Simulation summary

compound; space group; case; theory; remark; result
trigonal SnGe₄Si₇; P3m1, No. 156; -; B1WC; doubtful; "calculated widest gap near the Fermi level 0.542 eV; calculated gap between filled and empty levels 0.542 eV"
monoclinic Sc₂Pt₄Zn₃; C2/m, No. 12; -; WC; -; density of states within about 0.4 eV of the Fermi level 0.336 states/eV per atom
triclinic Ba₃Ag₈Ga₃; P1̄, No. 2; La on the Ba site (17-fold site), 1 of 6 replaced; MS-PBEl; doubtful: it includes the strain energy of another functional's geometry; substitution energy -0.7 eV
stannite-type Cu₂ZnGeTe₄; -; Co on the Ge site, 1 of 4 replaced; B1WC; -; "net spin moment of the cell 1 μB; largest spin moment on one atom 1.894 μB"